First-principles data

At the r2SCAN meta-GGA level, MnCo2 (Cmcm) shows an interband ε2 (3 eV) of 19 and an interband ε2 (5 eV) of 7.0. At the r2SCAN meta-GGA level, Hf2CuAl3 (R-3m) shows an interband ε2 (3 eV) of 15 and an interband ε2 (5 eV) of 9.6.